Calculated properties

LDA run on Ba2TaSnO6 (P4/mmm), on the lattice of Pb2TaSnO6 finished: average distance from the Ba site to its 12 nearest neighbors = 2.858 Å